Sr3Nb4O12 [Im-3], Hf substituting for Nb, 1 in 8 by GGA-PBEsol -> ΔE_sub -2.00 eV
NbRuCo4 [F-43m] by PBEsol+DMFT -> largest paramagnetic-state d-shell local moment at long times 0.564 μB, largest instantaneous d-shell magnetic moment 1.747 μB
KZnP, (11-20) film, about 10 Å thick (on the ordered crystal's own axes), with Rb for the outermost K by HSE06 -> ionization energy 3.79 eV
(0 1 0) ZrSb surface [Cmcm], t_film = 5.2 Å by r²SCAN -> average nearest-neighbor distance 2.904 Å, film thickness (nucleus to nucleus) 3.721 Å, shortest interatomic distance d_min 2.831 Å
TiCr2AlC2 [P6_3/mmc] by GGA-PBEsol -> N(E) within ~0.4 eV of E_F 0.673 states/eV per atom, DOS spin polarization near E_F 14.77 %, largest local spin magnetic moment μ_spin 0.643 μB
Zr3GaN [Cmcm] by r2SCAN+D3(BJ)-ATM -> theoretical energy gap 0.00 eV
Sr3Ru4Sn4 [I-43m] by GGA-PBEsol -> Voigt-Reuss-Hill Poisson ratio ν_VRH 0.314
La5YIn6 [C2/m], neutral In vacancy defect (next to 6 In, 7 La and 1 Y), 24-atom host supercell by r2SCAN+SOC -> N(E) within ~0.4 eV of E_F 0.724 states/eV per atom